With r²SCAN, we obtain for TlDy6Si2 (space group P-62m, no. 189) an E_f of -0.5 eV per atom. With r²SCAN, we obtain for Sc2SeS2 (space group Fddd) (temperature: 300) a κL along c at 300 K (r2SCAN-BTE) of 4.79 W/m-K. Calculations on K2Cu3Ge5O14 (space group P-1) with an independent-particle absorption spectrum (r2SCAN+U) yield a photovoltaic efficiency limit for an absorber thickness of 100 nm of 5.3 %. Calculations on In11Sr3 (space group Immm, no. 71) with r²SCAN yield an intraband plasma energy at the r2SCAN level of 4.32 eV, a r2SCAN resistivity of a square wire of width 8 nm at 300 K of 56.8 μΩ·cm, a ρph(77 K) from Ziman's formula with r2SCAN of 8.64 μΩ·cm, a Drude mean free time of electrons at 300 K from the r2SCAN functional of 6.9 fs, a r2SCAN relative temperature coefficient of the electron-phonon resistivity, d(ln ρ)/dT, at 300 K of 0.340 % per K and a ρ_max/ρ_min over crystal directions in r2SCAN of 1.29. With r2SCAN, with independent particles, we obtain for Sc2O (space group Fd-3m) an optical constant k of the film at 193 nm of 1.26 and a film RI at 193 nm of 1.17. With r²SCAN, we obtain for CdBaOTe (space group P63mc, no. 186) a mean atomic volume of 28 Å³ per atom. Calculations on Cu4Zr3Si2 (space group P-62m, no. 189) with r²SCAN yield an electrical resistivity due to phonon scattering at 300 K in the direction of highest conductivity (r²SCAN plus any spin-orbit coupling correction) of 67.77 μΩ·cm. Calculations on MoTeSe (space group P-3m1, no. 164) with HSE yield a computed bandgap energy of 0.9 eV. Calculations on ilmenite-type TlSbO3 (space group R-3) (gap: HSE06, wavelength: 365, pitch: 164, height: 292) with an index that was given by hand (remark: with an index that was given by hand) yield an efficiency η of a metalens zone (λ = 365 nm) of 76 %, a film RI at 365 nm of 2.30 and an optical constant k of the film at 365 nm of 0.00. With HSE, we obtain for AlGaN2 (space group P3m1, no. 156) a computed bandgap energy of 4.2 eV. Calculations on SnBi2S4 (space group R-3m, no. 166) with phonons at Γ and the response to a field (r2SCAN+rVV10) yield an εs (AMSET input) of 109.6 and an effective polar optical phonon energy ħω_po of 30 meV. With r²SCAN, we obtain for Ga3IrY2 (space group P63/mmc, no. 194) a mean atomic volume of 20 Å³ per atom. With r²SCAN, we obtain for SnInCuSe4 (space group I-4, no. 82) a computed bandgap energy of 0.7 eV. Measurements on SnInCuSe4 (tetragonal) find a band gap of 0.71 eV. Calculations on cesium metaphosphate (space group P21/c, no. 14) with strained cells' levels (r2SCAN, without spin-orbit coupling) yield a deformation potential Ξ of the conduction band of 3.7 eV. With r²SCAN, we obtain for BiAlCdTe (space group R3m, no. 160) an electronic contribution to the dielectric constant from r2SCAN of 11.46. Calculations on Bi2Sc3Te (space group P63/mmc, no. 194) with r2SCAN+rVV10 yield a bulk modulus B of 67 GPa. Calculations on a (112)-oriented surface of Ir3Ti4 (space group I4/mmm, no. 139) with r²SCAN yield a surface energy σ of 2.1 J m-2. Calculations on Ga2Cu2TeS3 (space group C2, no. 5) with r2SCAN+rVV10 yield a computed bandgap energy of 1.0 eV. With r²SCAN, we obtain for InTa3O9 (space group P21/m) an E_f of -2.8 eV per atom. With strained cells' stresses (r2SCAN), we obtain for SnGaAgSe4 (space group I-4, no. 82) a longitudinal (P-wave) modulus fed into AMSET of 52 GPa. With HSE, we obtain for cyanogen (space group Pbca, no. 61) a computed Eg^dir of 5.91 eV. Calculations on Sn2Sr3O7 (space group Cmcm, no. 63) with r²SCAN yield an E_f of -2.6 eV per atom. With r2SCAN+rVV10, we obtain for a (20-21)-oriented surface of Al2CaGe2 (space group P-3m1, no. 164) a surface energy σ of 1.0 J m-2. With r²SCAN, we obtain for InZr4N3 (space group P63/mmc) a computed bandgap energy of 0.0 eV. With r2SCAN+rVV10, we obtain for InBi2S4 (space group R-3m, no. 166) a net spin moment of 0.0 μB/atom. With r²SCAN, we obtain for Ga2CaLi3 (space group Cmcm, no. 63) a bulk modulus B of 30 GPa. With Boltzmann equation in r2SCAN+U, we obtain for MoLaO3 (space group Pnma, no. 62) (temperature: 300) a mean phonon Γ/ω at 300 K (r2SCAN+U BTE) of 2.20 % and a κC/(κP + κC) at T = 300 K (r2SCAN+U phonon BTE) of 7.12 %. Calculations on double perovskite OsNd2LiO6 with r²SCAN (remark: 4f levels left out) yield a computed Eg^dir of 1.21 eV. Calculations on TaTiCrO6 (space group P42nm, no. 102) (start: r²SCAN) with spin-polarised G0W0 from r2SCAN yield a G0W0 quasiparticle energy of the lowest unoccupied d level measured from EC (r2SCAN start) of 0.00 eV. Calculations on Zn3MgTe4 (space group I-42m, no. 121) with phonons at Γ and the response to a field (r2SCAN) yield an εs (AMSET input) of 9.7 and an effective polar optical phonon energy ħω_po of 27 meV. With r²SCAN, we obtain for a (3-1-21)-oriented surface of Cu2La3 (space group R-3, no. 148) a surface energy σ of 0.8 J m-2. Calculations on MoAlSi (space group P3212) with r²SCAN yield a r2SCAN resistivity of a square wire of width 8 nm at 300 K of 37.4 μΩ·cm.